Computed values

[PET-OMAD-S+D3(BJ) (machine-learned potential)] Bi2Te3 in R-3m, +1.6% biaxial strain in the (0001) plane, other dimensions held (remark: without LO-TO splitting): ω_max(Γ) = 132 cm⁻¹; vs experimental value: unstrained Bi2Te3 (R-3m): highest zone-centre phonon 134 cm⁻¹ (single crystal, 298 K, A1g Raman mode, bulk, Raman spectroscopy)
[PET-OMAD-S (machine-learned potential)] tetragonal perovskite BaTiO3, +1.5% biaxial strain in the (001) plane, other dimensions held: lowest q = 0 optical phonon frequency ν_opt (minus sign if imaginary) = -205.4 cm⁻¹
[GW (G₀W₀@PBE)] AlNbO4 in P21/c, at 9 GPa: calculated energy band gap = 2.76 eV
[DFT (PBE)] Fe2Ni in I4/mmm, -1.6% biaxial strain in the (001) plane: lattice parameter a = 2.449 angstrom, lattice parameter c = 11.25 angstrom, volumetric mass density = 8.388 g/cm³, average nearest-neighbor distance = 2.449 angstrom, minimum first-shell coordination distance d_min of Fe = 2.449 angstrom, longest center-to-vertex distance in the Fe coordination polyhedron = 2.613 angstrom
[SCAN] KBiHf2O6 in Amm2 (remark: doubtful: it includes the strain energy of another functional's geometry): enthalpy of formation = -2.94 eV per atom
[MACE-MPA-0 (machine-learned potential)] Zr5Te4 in I4/m: enthalpy of formation = -0.89 eV per atom
[DFT (r2SCAN)] Te-I, +2% biaxial strain in the (0001) plane, other dimensions held: calculated minimum vertical band gap = 0.648 eV; vs experimental value: unstrained Te (P3121): band gap 0.33 eV (0 K)
[DFT-LDA] GaAl2As3 in P3m1, +1.6% uniaxial strain along [1-100]: calculated minimum vertical band gap = 0.982 eV
[DFT (PBE)] beta-Cu2HgI4 in I-42m, -1.2% uniaxial strain along [110]: avg. transverse strain εT = 0.325 %
[PBE+D3(BJ)] In6Ga2Se5S3 in P3m1, -1.5% uniaxial strain along [1-100]: directionally averaged hole effective mass (harmonic mean) = 0.205 m_e, elastic strain energy = 1.233 meV per atom, σ_uniaxial (tensile > 0) = -0.946 GPa
[DFT (PBEsol)] B2 ScAl in Pm-3m, -1.5% biaxial strain in the (001) plane, other dimensions held: average nearest-neighbor distance = 2.867 angstrom, minimum first-shell coordination distance d_min of Sc = 2.867 angstrom, longest center-to-vertex distance in the Sc coordination polyhedron = 2.867 angstrom
[DFT (PBE)] Pb2Si3C2Ge3 in Imm2: enthalpy of formation = 0.35 eV per atom
[WC] NaAg3Li4S4 in P-43m (remark: doubtful: it includes the strain energy of another functional's geometry): enthalpy of formation = -0.80 eV per atom
[DFT (PBEsol)] Ge2Bi2Se2Te3 in Cm: volume per atom = 29.4 Å^3/atom
[DFT (PBEsol)] LaYCo4Au4As4 in Pm, +1% uniaxial strain along [100]: DOS near EF (about ±0.4 eV) = 0.757 states/eV per atom, spin polarization ratio near the Fermi energy = -17.20 %, largest local spin magnetic moment μ_spin = 0.533 μB, elastic strain energy = 0.471 meV per atom, σ_uniaxial (tensile > 0) = 0.970 GPa
[DFT (PBE)] Mn4Al3C2 in P4/mmm: magnetic moment = 0.22 μB per atom